DFT results

Crystal; Symmetry; System; Method; Remark; Surface energy [J/m²]; expt.
WN; P63mc; (10-10) surface, 10.1 Å film; DFT-PBEsol; doubtful: it includes the strain energy of another functional's geometry; 1.47; -
iron diantimonide(001); Pnnm, orthorhombic; slab thickness = 6.2 Å; MACE-MPA-0 (machine-learned potential); -; 0.94; -
nickel monosilicide(010); Pmmn, orthorhombic; slab thickness = 9.8 Å; DFT-r2SCAN; -; 1.79; -
MnCo2; P-3m1; (0001) surface, 11.9 Å film; PET-OMat-S (machine-learned potential); -; 2.16; -
niobium monophosphide(11-20); P-6m2, hexagonal; slab thickness = 4.9 Å; DFT-r2SCAN; -; 2.36; -
Al5As2P3(11-20); R3m, rhombohedral; slab thickness = 7.9 Å; DFT-PBE; doubtful: it includes the strain energy of another functional's geometry; 0.80; -
CoFe(11-20); P-6m2, hexagonal; slab thickness = 6.2 Å; DFT-PBE; -; 2.06; -
cuprite-type argentous oxide(111); -; slab thickness = 5.4 Å; DFT-r2SCAN; doubtful: it includes the strain energy of another functional's geometry; 0.65; -
HgSe2Zn(10-10); P63mc, hexagonal; slab thickness = 7.3 Å; DFT-PBE; -; 0.21; -
rock-salt SnTe; Fm-3m; (001) surface, 9.4 Å film; SCAN; doubtful: it includes the strain energy of another functional's geometry; 0.25; -
Al2NP; P3m1; (11-20) surface, 7.0 Å film; revPBE+D3(BJ); doubtful: it includes the strain energy of another functional's geometry; 0.90; -
GaInO3(0001); R-3, rhombohedral; slab thickness = 19.1 Å; PBE+D3(BJ); doubtful: it includes the strain energy of another functional's geometry; 1.33; -
MnP-type platinum monogermanide(001); Pnma, orthorhombic; slab thickness = 9.1 Å; DFT (LDA); doubtful: it includes the strain energy of another functional's geometry; 1.49; -
NiAl3; C2/m; (010) surface, 4.2 Å film; EAM (force field); -; 1.43; -
dhcp cobalt metal(0001); -; slab thickness = 4.0 Å; EAM (force field); -; 3.06; Co (Fm-3m): mean surface energy = 2.282 J/m² (high temperature, near melting point)
wurtzite zinc(II) oxide(10-10); P63mc, hexagonal; slab thickness = 11.4 Å; DFT (LDA); doubtful: it includes the strain energy of another functional's geometry; 1.03; -
tantalum monoarsenide(100); I41md, tetragonal; slab thickness = 3.4 Å; DFT-PBEsol; -; 1.92; -
yttrium orthotantalate(100); I-4m2, tetragonal; slab thickness = 6.0 Å; DFT-PBEsol; doubtful: it includes the strain energy of another functional's geometry; 0.92; -
CaSiSr(010); Pnma, orthorhombic; slab thickness = 9.8 Å; MACE-MPA-0 (machine-learned potential); -; 0.65; -
Hf2N2S(11-20); P63/mmc, hexagonal; slab thickness = 7.2 Å; PET-OMAD-S (machine-learned potential); -; 1.66; -
Sn; Imma; (100) surface, 5.8 Å film; AM05; doubtful: it includes the strain energy of another functional's geometry; 0.35; Sn (I41/amd): mean surface energy = 0.685 J/m² (at the melting point)
C5HfTa2V2(010); Immm, orthorhombic; slab thickness = 4.4 Å; DFT-PBEsol; -; 1.83; -
W2MoSi6; C222; (001) surface, 19.8 Å film; DFT (LDA); doubtful: it includes the strain energy of another functional's geometry; 2.33; -
Ga3As2Sb; P3m1; (11-20) surface, 8.3 Å film; LAK; doubtful: it includes the strain energy of another functional's geometry; 0.56; -
LiGaS2; I-42d; (110) surface, 4.0 Å film; DFT-PBE; -; 0.30; -
GeIrPtSi(100); Pmn21, orthorhombic; slab thickness = 5.4 Å; DFT-PBEsol; -; 1.90; -
calcium selenate(001); I41/a, tetragonal; slab thickness = 8.7 Å; DFT-PBE; -; 0.35; -
PbSnSe2; R-3m; (11-20) surface, 8.7 Å film; SevenNet-l3i5 (machine-learned potential); -; 0.19; -
CCaFKO3(11-20); P-6m2, hexagonal; slab thickness = 7.7 Å; DFT-PBE; -; 0.43; -
SrHBr; P4/nmm; (100) surface, 8.4 Å film; PET-OMAD-S (machine-learned potential); -; 0.48; -
B2 MnNi(110); -; slab thickness = 4.1 Å; DFT-PBE; -; 1.73; -
HfNZr(100); Cmmm, orthorhombic; slab thickness = 7.5 Å; DFT-PBEsol; -; 2.32; -